Computed values

Task: estimate the unimolecular rate theory on CCSD(T)//PBE0-D3(BJ) result for gaseous CF3CHO (N₂ bath gas at 100 Pa, reactant at 10 Pa) (remark: the same calculation in ωB97M-V missed its lab check on main-group rates; faster routes may be missing).
Answer: log10 of the upper limit to the total single-step unimolecular decomposition rate in s⁻¹ at 100 °C -29.7, log10 of the upper limit to the total single-step unimolecular decomposition rate in s⁻¹ at 200 °C -19.9, log10 of the upper limit to the total single-step unimolecular decomposition rate in s⁻¹ at 300 °C -13.6, log10 of the upper limit to the total single-step unimolecular decomposition rate in s⁻¹ at 400 °C -9.4 and temperature where the upper bound to the summed rate of one-step unimolecular decomposition pathways equals 0.01 s⁻¹ 710 °C

Q: What does unimolecular rate theory on r²SCAN-D4//PBE0-D3(BJ) give for gaseous Si(CH3)3(OC(CH3)(CHC(CH3)(O))) (N₂ bath gas at 100 Pa, reactant at 10 Pa) (remark: the same calculation in ωB97M-V missed its lab check on main-group rates; faster routes may be missing)?
A: The log10 of the upper limit to the total single-step unimolecular decomposition rate in s⁻¹ at 100 °C is -26.3, the log10 of the upper limit to the total single-step unimolecular decomposition rate in s⁻¹ at 200 °C is -16.7, the log10 of the upper limit to the total single-step unimolecular decomposition rate in s⁻¹ at 300 °C is -10.4, the log10 of the upper limit to the total single-step unimolecular decomposition rate in s⁻¹ at 400 °C is -6.0 and the temperature where the upper bound to the summed rate of one-step unimolecular decomposition pathways equals 0.01 s⁻¹ is 525 °C.

Q: What does unimolecular rate theory on ωB97M(2)//PBE0-D3(BJ) give for gaseous TaF5 (10 Pa in 100 Pa of N2) (remark: the same calculation in ωB97M-V missed its lab check on main-group rates; faster routes may be missing)?
A: The log10 of the upper limit to the total single-step unimolecular decomposition rate in s⁻¹ at 100 °C is -64.9, the log10 of the upper limit to the total single-step unimolecular decomposition rate in s⁻¹ at 200 °C is -45.9, the log10 of the upper limit to the total single-step unimolecular decomposition rate in s⁻¹ at 300 °C is -34.7 and the log10 of the upper limit to the total single-step unimolecular decomposition rate in s⁻¹ at 400 °C is -26.9.

Task: estimate the unimolecular rate theory on ωB97M(2)//PBE0-D3(BJ) result for gaseous cyclo[C(CH3)(SiI3)CHCHCHCH] (N₂ bath gas at 100 Pa, reactant at 10 Pa) (remark: the same calculation in ωB97M-V missed its lab check on main-group rates; faster routes may be missing).
Answer: log10 of the upper limit to the total single-step unimolecular decomposition rate in s⁻¹ at 100 °C -18.3, log10 of the upper limit to the total single-step unimolecular decomposition rate in s⁻¹ at 200 °C -10.0, log10 of the upper limit to the total single-step unimolecular decomposition rate in s⁻¹ at 300 °C -4.7, log10 of the upper limit to the total single-step unimolecular decomposition rate in s⁻¹ at 400 °C -0.9 and temperature where the upper bound to the summed rate of one-step unimolecular decomposition pathways equals 0.01 s⁻¹ 365 °C

Q: What does unimolecular rate theory on CCSD(T)//PBE0-D3(BJ) give for gaseous ZnI2 (N₂ bath gas at 100 Pa, reactant at 10 Pa) (remark: the same calculation in ωB97M-V missed its lab check on main-group rates)?
A: The log10 of the upper limit to the total single-step unimolecular decomposition rate in s⁻¹ at 100 °C is -32.2, the log10 of the upper limit to the total single-step unimolecular decomposition rate in s⁻¹ at 200 °C is -23.2, the log10 of the upper limit to the total single-step unimolecular decomposition rate in s⁻¹ at 300 °C is -17.4 and the log10 of the upper limit to the total single-step unimolecular decomposition rate in s⁻¹ at 400 °C is -13.3.

Q: What does unimolecular rate theory on ωB97M-V//PBE0-D3(BJ) give for gaseous MoOBr3 (N₂ bath gas at 100 Pa, reactant at 10 Pa) (remark: this method missed its lab check on main-group rates)?
A: The log10 of the upper limit to the total single-step unimolecular decomposition rate in s⁻¹ at 100 °C is -18.2, the log10 of the upper limit to the total single-step unimolecular decomposition rate in s⁻¹ at 200 °C is -11.5, the log10 of the upper limit to the total single-step unimolecular decomposition rate in s⁻¹ at 300 °C is -7.2, the log10 of the upper limit to the total single-step unimolecular decomposition rate in s⁻¹ at 400 °C is -4.4 and the temperature where the upper bound to the summed rate of one-step unimolecular decomposition pathways equals 0.01 s⁻¹ is 515 °C.

Task: estimate the unimolecular rate theory on r²SCAN-D4//PBE0-D3(BJ) result for gaseous WO3 (N₂ bath gas at 100 Pa, reactant at 10 Pa) (remark: the same calculation in ωB97M-V missed its lab check on main-group rates; the fastest channel needs a change of spin, so may be far slower).
Answer: log10 of the upper limit to the total single-step unimolecular decomposition rate in s⁻¹ at 100 °C -71.1, log10 of the upper limit to the total single-step unimolecular decomposition rate in s⁻¹ at 200 °C -53.3, log10 of the upper limit to the total single-step unimolecular decomposition rate in s⁻¹ at 300 °C -41.7 and log10 of the upper limit to the total single-step unimolecular decomposition rate in s⁻¹ at 400 °C -33.7

Q: What does unimolecular rate theory on ωB97M(2)//PBE0-D3(BJ) give for gaseous MoBr3 (N₂ bath gas at 100 Pa, reactant at 10 Pa) (remark: the same calculation in ωB97M-V missed its lab check on main-group rates)?
A: The log10 of the upper limit to the total single-step unimolecular decomposition rate in s⁻¹ at 100 °C is -31.3, the log10 of the upper limit to the total single-step unimolecular decomposition rate in s⁻¹ at 200 °C is -22.1, the log10 of the upper limit to the total single-step unimolecular decomposition rate in s⁻¹ at 300 °C is -16.1 and the log10 of the upper limit to the total single-step unimolecular decomposition rate in s⁻¹ at 400 °C is -12.1.

Q: What does unimolecular rate theory on r²SCAN-D4//PBE0-D3(BJ) give for gaseous Al(EtCp)(CH3)2 (N₂ bath gas at 100 Pa, reactant at 10 Pa) (remark: the same calculation in ωB97M-V missed its lab check on main-group rates)?
A: The log10 of the upper limit to the total single-step unimolecular decomposition rate in s⁻¹ at 100 °C is -8.5, the log10 of the upper limit to the total single-step unimolecular decomposition rate in s⁻¹ at 200 °C is -3.9, the log10 of the upper limit to the total single-step unimolecular decomposition rate in s⁻¹ at 300 °C is -0.8, the log10 of the upper limit to the total single-step unimolecular decomposition rate in s⁻¹ at 400 °C is 1.4 and the temperature where the upper bound to the summed rate of one-step unimolecular decomposition pathways equals 0.01 s⁻¹ is 255 °C.

Q: What does unimolecular rate theory on PBE0-D3(BJ) give for gaseous CH3CHNCH3 (N₂ bath gas at 100 Pa, reactant at 10 Pa) (remark: the same calculation in ωB97M-V missed its lab check on main-group rates; faster routes may be missing)?
A: The log10 of the upper limit to the total single-step unimolecular decomposition rate in s⁻¹ at 100 °C is -24.0, the log10 of the upper limit to the total single-step unimolecular decomposition rate in s⁻¹ at 200 °C is -15.0, the log10 of the upper limit to the total single-step unimolecular decomposition rate in s⁻¹ at 300 °C is -9.2, the log10 of the upper limit to the total single-step unimolecular decomposition rate in s⁻¹ at 400 °C is -5.2 and the temperature where the upper bound to the summed rate of one-step unimolecular decomposition pathways equals 0.01 s⁻¹ is 520 °C.

Task: estimate the unimolecular rate theory on r²SCAN-D4//PBE0-D3(BJ) result for gaseous cyclo[C(CH2)CHCHCHCH] (N₂ bath gas at 100 Pa, reactant at 10 Pa) (remark: the same calculation in ωB97M-V missed its lab check on main-group rates; faster routes may be missing).
Answer: log10 of the upper limit to the total single-step unimolecular decomposition rate in s⁻¹ at 100 °C -45.4, log10 of the upper limit to the total single-step unimolecular decomposition rate in s⁻¹ at 200 °C -32.2, log10 of the upper limit to the total single-step unimolecular decomposition rate in s⁻¹ at 300 °C -23.5 and log10 of the upper limit to the total single-step unimolecular decomposition rate in s⁻¹ at 400 °C -17.4

Task: estimate the unimolecular rate theory on ωB97M(2)//PBE0-D3(BJ) result for gaseous Al(CH3)Br2 (N₂ bath gas at 100 Pa, reactant at 10 Pa) (remark: the same calculation in ωB97M-V missed its lab check on main-group rates).
Answer: log10 of the upper limit to the total single-step unimolecular decomposition rate in s⁻¹ at 100 °C -30.5, log10 of the upper limit to the total single-step unimolecular decomposition rate in s⁻¹ at 200 °C -20.3, log10 of the upper limit to the total single-step unimolecular decomposition rate in s⁻¹ at 300 °C -13.9, log10 of the upper limit to the total single-step unimolecular decomposition rate in s⁻¹ at 400 °C -9.6 and temperature where the upper bound to the summed rate of one-step unimolecular decomposition pathways equals 0.01 s⁻¹ 725 °C

Task: estimate the unimolecular rate theory on ωB97M-V//PBE0-D3(BJ) result for gaseous Co(CO)4 (N₂ bath gas at 100 Pa, reactant at 10 Pa) (remark: this method missed its lab check on main-group rates; unsure, as CCSD(T) disagrees).
Answer: log10 of the upper limit to the total single-step unimolecular decomposition rate in s⁻¹ at 100 °C 1.7, log10 of the upper limit to the total single-step unimolecular decomposition rate in s⁻¹ at 200 °C 3.9, log10 of the upper limit to the total single-step unimolecular decomposition rate in s⁻¹ at 300 °C 5.0 and log10 of the upper limit to the total single-step unimolecular decomposition rate in s⁻¹ at 400 °C 5.7

Q: What does unimolecular rate theory on r²SCAN-D4//PBE0-D3(BJ) give for gaseous Si(CH3)3(N(C(CH3)(NCH3))(CH3)) (N₂ bath gas at 100 Pa, reactant at 10 Pa) (remark: the same calculation in ωB97M-V missed its lab check on main-group rates; faster routes may be missing; a species has a lower, rearranged form)?
A: The log10 of the upper limit to the total single-step unimolecular decomposition rate in s⁻¹ at 100 °C is -21.5, the log10 of the upper limit to the total single-step unimolecular decomposition rate in s⁻¹ at 200 °C is -12.8, the log10 of the upper limit to the total single-step unimolecular decomposition rate in s⁻¹ at 300 °C is -7.1, the log10 of the upper limit to the total single-step unimolecular decomposition rate in s⁻¹ at 400 °C is -3.1 and the temperature where the upper bound to the summed rate of one-step unimolecular decomposition pathways equals 0.01 s⁻¹ is 435 °C.

Task: estimate the unimolecular rate theory on CCSD(T)//PBE0-D3(BJ) result for gaseous BCl3 (N₂ bath gas at 100 Pa, reactant at 10 Pa) (remark: the same calculation in ωB97M-V missed its lab check on main-group rates).
Answer: log10 of the upper limit to the total single-step unimolecular decomposition rate in s⁻¹ at 100 °C -54.1, log10 of the upper limit to the total single-step unimolecular decomposition rate in s⁻¹ at 200 °C -40.0, log10 of the upper limit to the total single-step unimolecular decomposition rate in s⁻¹ at 300 °C -30.8 and log10 of the upper limit to the total single-step unimolecular decomposition rate in s⁻¹ at 400 °C -24.4

Q: What does unimolecular rate theory on r²SCAN-D4//PBE0-D3(BJ) give for gaseous Br2 (N₂ bath gas at 100 Pa, reactant at 10 Pa) (remark: the same calculation in ωB97M-V missed its lab check on main-group rates)?
A: The log10 of the upper limit to the total single-step unimolecular decomposition rate in s⁻¹ at 100 °C is -19.5, the log10 of the upper limit to the total single-step unimolecular decomposition rate in s⁻¹ at 200 °C is -14.0, the log10 of the upper limit to the total single-step unimolecular decomposition rate in s⁻¹ at 300 °C is -10.4 and the log10 of the upper limit to the total single-step unimolecular decomposition rate in s⁻¹ at 400 °C is -7.9.